Computed values

With DFT (LDA), we obtain for Bi2SiN2O2 in P-3m1, no. 164 a direction-averaged hole mass mh (harmonic mean) of 1.094 m_0.

Calculations on AgYSi in P6_3/mmc, no. 194 with DFT (LDA) yield a D(E) averaged from about 0.2 eV below to about 0.2 eV above EF of 0.388 states/eV per atom.

Calculations on Zr2IrRu3 in R-3m (+1.5% biaxial strain in the (0001) plane, other dimensions held) with rMS-RPBEl (remark: doubtful: the average over energy may be far from the value at the Fermi level itself, and can even change the other way) yield a D(E) averaged from about 0.2 eV below to about 0.2 eV above EF of 1.159 states/eV per atom.

Calculations on Ga8TeSe4S3 in P3m1, no. 156 (under biaxial strain of -2.4% in the (0001) plane) with r2SCAN+D3(BJ) yield a ΔE vs. the undeformed cell of 12.13 meV/atom and a mean in-plane stress σ∥ (positive = tensile) of -3.406 GPa.